| crystal | symmetry | system | functional | work function [eV] |
|---|---|---|---|---|
| ScIrGa2 | P21/m | (001) surface, 14.4 Å film | r²SCAN+SOC | 3.44 |